{"compound": "β-ZrF4(100)", "system": "ligand transfer F* + Ga(CH3)3 → CH3* + GaF(CH3)2, which hands CH3 to a top Zr atom (originally bonded to 6 F), 1.54 nm² cell", "method": "r²SCAN+rVV10", "d(C–Zr) of the new bond in the product [angstrom]": 2.17}